According to optPBE-vdW, La_Li^{×} (site 2 of 3) in LaLi3At6 (C2) (30-atom supercell) has a calculated largest gap near E_F of 2.059 eV and a calculated electronic gap between occupied and empty levels of 0.028 eV.
At the HSE06 hybrid DFT level, Ba substituting for Sr (14-fold site) in Sr10Si10O (C2/m) (1 in 20) shows a density of states within about 0.4 eV of the Fermi energy of 0.237 states/eV per atom.
According to r2SCAN meta-GGA, the (100) surface of Cs2NiBr5 (I4mm) (15.0 Å film) has a largest atomic spin magnetic moment of 0.925 Bohr magnetons.
At the DFT-LDA level, PbSrH6 (R-3) (remark: doubtful) shows an atomic volume of 11.2 Å^3/atom.
At the r²SCAN+rVV10 level, CoSeS (P3m1) shows an atomic volume of 16.5 Å^3/atom.
At the DFT (PBEsol) level, Ga_Y^{×} in ordered YGa1.5Al1.5 (Pmmm) (32-atom supercell) shows a density of states within about 0.4 eV of the Fermi energy of 0.379 states/eV per atom.
At the DFT (PBEsol) level, a (101)-oriented surface of MnRaSbF (P4/nmm) (8.2 Å thick) (remark: not the ground state) shows an E_surf of 0.61 J m-2.
According to DFT (PBEsol), a film with its surfaces parallel to the (110) planes of Ni2PtFe3 (approximately 7 Å thick, indexed in the ordered unit cell, with W on the outermost Fe sites) has a density of states within about 0.2 eV of the Fermi energy of 0.875 states/eV per atom, a spin polarization P close to the Fermi level of -33.71 % and a largest atomic spin magnetic moment of 2.010 Bohr magnetons.
According to r2SCAN meta-GGA, a (010)-oriented surface of Ag2SbTe2Se (Cmc21) (10.8 Å thick) has a WF of 4.91 eV.
According to PET-OMAD-S (machine-learned potential), Zr2HfSc (Pnma) (remark: without LO-TO splitting) has a highest Γ-point phonon frequency of 215 cm⁻¹.
According to r²SCAN+SOC, V_Ti^{×} (site 2 of 2) in GaAuTi4C2 (P-6m2) (32-atom supercell) (remark: doubtful: the average over energy may be far from the value at the Fermi level itself, and can even change the other way) has a density of states within about 0.4 eV of the Fermi energy of 0.545 states/eV per atom.
At the DFT-LDA level, CoFe3N4 (P-43m) shows an atomic volume of 9.0 Å^3/atom.
At the r2SCAN meta-GGA level, V_Mo^{×} (next to 10 Mo and 4 Ta) in Mo2Ta (P4/mmm) (24-atom supercell) shows an average outward displacement of the defect's nearest neighbors of -0.017 angstrom and a displacement d_max of the most displaced host atom of 0.061 angstrom.
At the DFT-LDA level, Au_In in corundum-type In2O3 (3.57% Au-doped) (remark: doubtful: the moment doesn't fit the electron count, so bands are partly filled on this k-mesh) shows a total magnetic moment per cell of 1.778 Bohr magnetons and a largest atomic spin magnetic moment of 0.704 Bohr magnetons.
According to r²SCAN+SOC, the (100) surface of Ti2RhSi2 (P4/mbm) (12.2 Å film) has a WF of 4.15 eV.
At the r2SCAN meta-GGA level, MgCaLiSiN3 (C2/m) shows a formation energy of -1.25 eV/atom.
According to r2SCAN meta-GGA, a (11-20)-oriented surface of K6O2Se (P-31m) (6.9 Å thick) has an electron affinity χ of 0.95 eV.
At the DFT (PBEsol) level, NbW2TiO8 (Pmmm) shows a density of states within about 0.4 eV of the Fermi energy of 0.492 states/eV per atom.
According to MS2, WMoNbTaSe8 (Pm) (remark: doubtful: it includes the strain energy of another functional's geometry) has a formation energy of -0.72 eV/atom.
At the r2SCAN meta-GGA level, Ti2Sm2O5S2 (I4/mmm) shows a net spin moment of 0.91 μB/atom.
According to DFT (PBEsol), Y_Pt in MoPt2-type Pt2W (site fraction 1/18) has a density of states within about 0.4 eV of the Fermi energy of 0.594 states/eV per atom.
According to rVV10, a 2D slab of TiHfS2Se2 (Pm) (3L) has a cleavage energy of 0.39 J m-2.
According to HSE06 hybrid DFT, H_i^{×} in ZnHgCd4Te6 (Cm) (36 atoms per supercell, pure elements as reference) (remark: doubtful: it includes the strain energy of another functional's geometry) has a defect formation energy of 1.92 eV.
At the PBEsol+SOC level, IrRuMnNb (F-43m) shows a density of states within about 0.2 eV of the Fermi energy of 0.411 states/eV per atom, a largest atomic spin magnetic moment of 3.611 Bohr magnetons and a maximum magnitude of the site-projected orbital moment of 0.036 Bohr magnetons.
At the mBEEF level, Sn_Ni in NiInO3 (R3c) (site fraction 1/8) (remark: doubtful: it includes the strain energy of another functional's geometry) shows an energy of substitution of -2.60 eV.
According to r2SCAN meta-GGA, Pt5Fe (P4/mmm) has a calculated band gap E_g of 0.00 eV.
According to r²SCAN+SOC, a (100)-oriented surface of Rh2CaSi2 (I4/mmm) (4.0 Å thick) has a WF of 4.09 eV.
At the HSE06 hybrid DFT level, V_La^{×} in Ni4La2P3 (I-4m2) (36-atom supercell) shows a density of states within about 0.4 eV of the Fermi energy of 0.270 states/eV per atom.
According to r²SCAN+SOC, the (100) surface of CaPtGeSi2 (I4mm) (10.7 Å film) has an E_surf of 0.92 J m-2.
At the r2SCAN meta-GGA level, the (001) surface of Mg2Pd2Ga3 (C2/m) (6.2 Å film) shows a WF of 4.26 eV.
At the OFR2 level, C substituting for N (site 7 of 8) in ZrTa4Nb3N8 (P3m1) (12.5% C) shows a density of states within about 0.4 eV of the Fermi energy of 0.293 states/eV per atom.
At the HSE06 hybrid DFT level, a (100)-oriented surface of B19 PtNb (9.2 Å thick) (remark: doubtful: it includes the strain energy of another functional's geometry) shows an E_surf of 2.39 J m-2.